Simulation summary

PBE run on ordered Si0.5Sn0.5 (P3m1, No. 156) finished: average volume per atom = 27.9 Å3/atom
LDA run on HfTaMoC3 (P-3m1, No. 164), at p = 5 GPa finished: N(E) within ~0.4 eV of EF = 0.350 states/eV per atom
PBE run on ordered Mg0.5Zn0.5O (P3m1, No. 156) finished: bulk modulus B = 121 GPa
PBE run on TiSSe, free-standing 2D crystal, lattice parameters set to SnSSe values finished: mean nearest-neighbour distance = 2.428 Å, distance between the outermost atomic planes = 2.830 Å, mean bond length between the Ti site and its 6 nearest neighbours = 2.571 Å
rev-vdW-DF2 run on PtZnO2 (P4/nmm, No. 129), -2.25% (001) biaxial strain, out-of-plane dimension fixed (remark: doubtful) finished: directionally averaged hole effective mass (harmonic mean) = 0.363 m0
MACE-MPA-0 (machine-learned potential) run on Pb2In (I4/mmm, No. 139) finished: ΔHf = 0.02 eV atom⁻¹
PBE run on GeSb2Te4 (GST124), free-standing 2D crystal, ε_biax = +3% in plane finished: strain energy = 12.03 meV/atom, avg. in-plane σ2D (tension > 0) = 2.823 N/m
PBEsol run on La2NiZnO6 (R-3, No. 148), uniaxially strained by +1.5% along [0001] (remark: without LO-TO splitting) finished: highest optical phonon frequency at Γ = 644 cm^-1